Simulation summary

We ran DFT-r2SCAN on SrZnGa2Ge (space group Imm2) and found that its mean Bader charge (Sr) is 1.39 e, its mean Bader charge (Zn) is -0.04 e, its mean Bader charge (Ga) is -0.24 e and its mean Bader charge (Ge) is -0.87 e.